Simulation summary

GGA-PBEsol gives Ni2Pt (No. 164) a net magnetic moment of 0.6 μB/atom.

r²SCAN+D3(BJ) predicts that InMg2Rh3 (No. 123) has a formation energy of -0.5 eV/atom.

r²SCAN predicts that Br2K (No. 12) (+1.5% biaxial strain in the (100) plane) (remark: without LO-TO splitting) has a highest zone-center phonon frequency of 200 cm-1.

CAM-B3LYP gives AlIn2GaO6 (P-6m2) a calculated smallest direct gap of 7.095 eV.

SevenNet-l3i5 (machine-learned potential) gives As2NaO7Y (No. 5) a volume of 15 Å³/atom.

SG4 predicts that FrK2F3 (P-3m1) (remark: doubtful) has a hole mass (harmonic mean over directions) of 5.383 m_e.

r²SCAN gives AlB2N3 (No. 44) a longest distance from B to its first shell of neighbours of 1.639 Å.

GGA-PBEsol gives La2Ag2O5 (C2/m) (-4.5% biaxial strain in the (100) plane) a density of states within about 0.2 eV of the Fermi level of 0.304 states/eV per atom, an energy relative to the unstrained cell of 43.33 meV/atom and a mean in-plane stress, positive in tension of -10.77 GPa.

SOGGA predicts that MoSi2-type Au2Al (I4/mmm) (-1% biaxial strain in the (001) plane) has a volume of 16 Å³/atom.

r²SCAN+D3(BJ) gives F2LaO2Y (No. 99) a mean electronic relative permittivity of 3.319, a long-wavelength refractive index (mean over directions) of 1.822 and a birefringence (extraordinary less ordinary index) of -0.114.

r²SCAN predicts that GaIn2P3 (No. 119) (at 2 GPa) has a lattice constant a of 4.024 Å, a lattice constant c of 17.20 Å, a density of 4.678 g/cm³, a mean distance to the nearest neighbour of 2.448 Å, a shortest distance from P to its first shell of neighbours of 2.383 Å and a longest distance from P to its first shell of neighbours of 2.520 Å.

HSE predicts that CdO6RuSr2 (No. 12) (remark: doubtful) has a calculated band gap of 0.7 eV.

HISS predicts that Cd3HgS3Te (Pc) has a mean electron effective mass of 0.14 m_e.

r²SCAN predicts that AlAuZr (No. 186) (on the lattice of ZrAuGa) has a density of states within about 0.2 eV of the Fermi level of 0.266 states/eV per atom, a Drude plasma energy (mean over directions) of 1.985 eV, a Drude plasma energy (in the basal plane) of 2.171 eV, a Drude plasma energy (along c) of 1.549 eV, a resistivity times mean free path, ρλ (mean over directions) of 42.99 10⁻¹⁶ Ω m² and a resistivity times mean free path, ρλ (in the basal plane) of 40.75 10⁻¹⁶ Ω m².

GGA-PBEsol gives TaCr2 (Fd-3m) (-2% uniaxial strain along [111]) a lowest optical phonon at the zone centre (negative if imaginary) of 153.4 cm⁻¹.

r²SCAN predicts that Pb3HgSn2Te6 (Amm2) has a volume of 33 Å³/atom.